Q: What does PBEsol+SOC give for Ga₃Co₄Fe [P4/mmm]?
A: The N(E) within ~0.2 eV of EF is 0.534 states/eV per atom, the largest local magnetic moment (spin contribution) is 2.764 μ_B and the maximum absolute m_orb over all atomic sites is 0.051 μ_B.

Q: What does r2SCAN give for Sn₅Ag₂ [C2/m]?
A: The N(E) within ~0.2 eV of EF is 0.438 states/eV per atom.

Q: What does PBEsol give for eta-Sn₄Au [Ccce] (under biaxial strain of +2% in the (001) plane, other dimensions fixed)?
A: The N(E) within ~0.2 eV of EF is 0.474 states/eV per atom, the strain energy is 8.290 meV per atom and the mean in-plane stress (negative in compression) is 2.507 GPa.

Task: estimate the MS-PBEl result for Ga₂ZnHf [P4/mmm].
Answer: N(E) within ~0.2 eV of EF 0.277 states/eV per atom and mean Fermi velocity ⟨vF⟩ 8.613 10⁵ m/s

Q: What does HSE06 give for BiNb₂N₆ [C2/m]?
A: The N(E) within ~0.2 eV of EF is 0.558 states/eV per atom.

Q: What does rMGGAC give for MgLaIrGe2 [I-4m2] (+1.2% uniaxial strain along [001])?
A: The N(E) within ~0.2 eV of EF is 0.399 states/eV per atom.

Q: What does HSE12 give for VTa₂ [I4/mmm]?
A: The N(E) within ~0.2 eV of EF is 1.060 states/eV per atom, the mean Fermi velocity ⟨vF⟩ is 5.190 10⁵ m/s, the arithmetic mean of the Voigt and Reuss shear moduli is 28.93 GPa, the Hill Young's modulus EH is 82.84 GPa, the elastic stiffness coefficient c11 is 303.7 GPa and the elastic stiffness coefficient c12 is 133.9 GPa.

Task: estimate the PBEsol result for Zr₅Sc [Cm] (1 GPa).
Answer: N(E) within ~0.2 eV of EF 0.768 states/eV per atom

Task: estimate the r2SCAN result for VRh [Cmmm] (-3% biaxial strain in the (001) plane).
Answer: N(E) within ~0.2 eV of EF 0.560 states/eV per atom, mean Fermi velocity ⟨vF⟩ 2.998 10⁵ m/s, strain energy 38.80 meV per atom and mean in-plane stress (negative in compression) -15.32 GPa

Task: estimate the r2SCAN result for Ga₃AgCa [I4mm].
Answer: N(E) within ~0.2 eV of EF 0.322 states/eV per atom

Q: What does r2SCAN give for Ga3AlBSb5 [R3m] (+3% biaxial strain in the (0001) plane, other dimensions held)?
A: The N(E) within ~0.2 eV of EF is 0.046 states/eV per atom, the strain energy is 19.98 meV per atom and the mean in-plane stress (negative in compression) is 3.699 GPa.

Q: What does r2SCAN give for Li₃RhLa₄ [Pmm2]?
A: The N(E) within ~0.2 eV of EF is 1.018 states/eV per atom, the arithmetic mean of the Voigt and Reuss shear moduli is 7.13 GPa, the Hill Young's modulus EH is 19.43 GPa, the Hill-averaged Poisson ratio is 0.363, the longitudinal sound velocity vl (polycrystalline) is 2.609 km/s and the S-wave velocity of the polycrystalline material is 1.211 km/s.

Q: What does N12 give for GaRhLi₂ [F4̄3m] (under biaxial strain of +2.4% in the (001) plane, other dimensions fixed)?
A: The N(E) within ~0.2 eV of EF is 0.351 states/eV per atom, the mean Fermi velocity ⟨vF⟩ is 7.421 10⁵ m/s, the strain energy is 7.906 meV per atom and the mean in-plane stress (negative in compression) is 4.241 GPa.

Q: What does LAK give for AlCuPt [Imma] (10 GPa)?
A: The N(E) within ~0.2 eV of EF is 0.346 states/eV per atom.

Q: What does BLYP give for LaRuPtSi2 [P4/nmm]?
A: The N(E) within ~0.2 eV of EF is 0.430 states/eV per atom.

Q: What does PBEsol give for In2Sn [Fm-3m] (on the lattice of In2Ge) (remark: doubtful)?
A: The N(E) within ~0.2 eV of EF is 0.202 states/eV per atom.

Task: estimate the r2SCAN result for Bi₃RbCs [Fmmm].
Answer: N(E) within ~0.2 eV of EF 0.164 states/eV per atom

Q: What does rev-vdW-DF2 give for Ca5Cd4Al [P4/mmm] (remark: doubtful)?
A: The N(E) within ~0.2 eV of EF is 0.624 states/eV per atom.

Q: What does MVS give for FeV₇ [I4/mmm]?
A: The N(E) within ~0.2 eV of EF is 1.086 states/eV per atom.

Task: estimate the r²SCAN+rVV10 result for GePtS₂Te₂ [P3̄m1].
Answer: N(E) within ~0.2 eV of EF 0.532 states/eV per atom

Q: What does LDA give for NbHf₂Ge₂ [P4/mbm]?
A: The N(E) within ~0.2 eV of EF is 0.468 states/eV per atom.

Task: estimate the PBEsol result for Ni3In [P63/mmc].
Answer: N(E) within ~0.2 eV of EF 1.133 states/eV per atom, degree of spin polarisation around EF -37.11 % and largest local magnetic moment (spin contribution) 0.167 μ_B

Task: estimate the optPBE-vdW result for Mo₂VTiN₄ [P3m1] (keeping the ZrVMo₂N₄ lattice).
Answer: N(E) within ~0.2 eV of EF 0.524 states/eV per atom

Task: estimate the r2SCAN result for Cr₂Nb₂HfN₅ [Imm2].
Answer: N(E) within ~0.2 eV of EF 0.445 states/eV per atom, degree of spin polarisation around EF 6.29 % and largest local magnetic moment (spin contribution) 2.845 μ_B

Task: estimate the SOGGA result for CuMn₄Hf₅ [P4/mmm].
Answer: N(E) within ~0.2 eV of EF 1.222 states/eV per atom and largest local magnetic moment (spin contribution) 0.000 μ_B

Q: What does N12 give for Bi₂SbS [R3̄m] (remark: doubtful)?
A: The N(E) within ~0.2 eV of EF is 0.534 states/eV per atom and the mean Fermi velocity ⟨vF⟩ is 8.698 10⁵ m/s.

Q: What does v2-sregTM give for α-tantalum hemicarbide (biaxially strained by -3% in the (101̄0) plane)?
A: The N(E) within ~0.2 eV of EF is 0.230 states/eV per atom.

Q: What does r2SCAN give for AlNb2Mo [Immm]?
A: The N(E) within ~0.2 eV of EF is 0.770 states/eV per atom and the mean Fermi velocity ⟨vF⟩ is 3.198 10⁵ m/s.

Task: estimate the SG4 result for AlNi₂PtSc₄ [R3̄m].
Answer: N(E) within ~0.2 eV of EF 0.690 states/eV per atom

Q: What does optB88-vdW give for Ge2Ga2Te5 [P-3m1] (+1% biaxial strain in the (0001) plane, other dimensions held)?
A: The N(E) within ~0.2 eV of EF is 0.338 states/eV per atom.

Q: What does r2SCAN give for PtIr₃Nb₄ [P2/m] (2.5 GPa)?
A: The N(E) within ~0.2 eV of EF is 0.755 states/eV per atom.

Q: What does SCAN give for Cs2LaRuO6 [Fm-3m]?
A: The N(E) within ~0.2 eV of EF is 0.592 states/eV per atom.